{"compound": "orthorhombic Pd₂As", "space_group": "#36", "system": "-1.5% biaxial strain in the (001) plane", "method": "LDA", "density of states within about 0.4 eV of the Fermi level [states/eV per atom]": 0.379}
{"compound": "Au3Cu3Sn5Sb", "space_group": "P3m1", "method": "r2SCAN", "density of states within about 0.4 eV of the Fermi level [states/eV per atom]": 0.347}
{"compound": "hexagonal NbRuN₂", "space_group": "#174", "system": "at 1.5 GPa", "method": "vdW-DF", "density of states within about 0.4 eV of the Fermi level [states/eV per atom]": 0.622}
{"compound": "monoclinic Ga₃Al₃N₅As", "space_group": "#8", "system": "+2% biaxial strain in the (001) plane", "method": "PW91+SOC", "density of states within about 0.4 eV of the Fermi level [states/eV per atom]": 0.042}
{"compound": "δ3-MoN", "method": "PBEsol", "density of states within about 0.4 eV of the Fermi level [states/eV per atom]": 0.403}
{"compound": "Mo3ReS8", "space_group": "P-6m2", "method": "PBE", "density of states within about 0.4 eV of the Fermi level [states/eV per atom]": 0.256}
{"compound": "tetragonal ZnCdCuO₃", "space_group": "#99", "method": "r²SCAN+rVV10", "density of states within about 0.4 eV of the Fermi level [states/eV per atom]": 0.275, "spin polarisation near the Fermi level [%]": -5.85, "largest spin moment on one atom [μB]": 0.272}
{"compound": "monoclinic ordered VS₀.₅Se₀.₅Te", "space_group": "#8", "method": "rVV10", "density of states within about 0.4 eV of the Fermi level [states/eV per atom]": 0.571, "spin polarisation near the Fermi level [%]": -15.63, "largest spin moment on one atom [μB]": 0.817}